First-principles data

r2SCAN gives Hf₂ON₂ (P3̄c1, no. 165) a cell volume per atom of 12.6 A^3/atom.